DFT results

With PET-OMat-S (machine-learned potential), we obtain for Li4AsP3Se8 (Cm) a bulk modulus of 18 GPa. Calculations on Hf2ZrTi2N5 (Imm2) with SevenNet-l3i5 (machine-learned potential) yield a bulk modulus of 259 GPa. Calculations on Ga2AsN (P-4m2) with r2SCAN+D4 yield a bulk modulus of 115 GPa. With DFT-LDA, we obtain for ordered Sn0.5Ge0.25Si0.25 (P3m1) a bulk modulus of 58 GPa. Calculations on HfCoNiSi2 (C2/m) with MACE-MPA-0 (machine-learned potential) yield a bulk modulus of 172 GPa. With GGA-PBE, we obtain for IrRhZnGe (F-43m) a bulk modulus of 200 GPa. With GGA-PBEsol, we obtain for zinc-blende GaAs (F-43m) a bulk modulus of 70 GPa. Experiment gives it a bulk modulus of 77 GPa (zincblende). With MACE-MPA-0 (machine-learned potential), we obtain for BaSrHf2O6 (Cmmm) a bulk modulus of 154 GPa. Calculations on Mg2GaAl3O8 (R-3m) with SevenNet-0 (machine-learned potential) yield a bulk modulus of 175 GPa. Calculations on ScInAlGaO6 (R3) with GGA-PBEsol yield a bulk modulus of 199 GPa. With GGA-PBEsol, we obtain for CoPtNi (P3m1) a bulk modulus of 245 GPa. Calculations on GaAl4P4As (Cm) with GGA-PBE yield a bulk modulus of 78 GPa. With GGA-PBEsol, we obtain for Ni2GaBi (Pmc21) a bulk modulus of 112 GPa. Calculations on Li4Mg3Bi (Im-3m) with r²SCAN yield a bulk modulus of 29 GPa. Calculations on ordered In0.5Ga0.5Se (P6_3mc) with PBE+D3(BJ) yield a bulk modulus of 29 GPa. With PET-OMAD-S (machine-learned potential), we obtain for In2GaSb3 (P3m1) a bulk modulus of 44 GPa.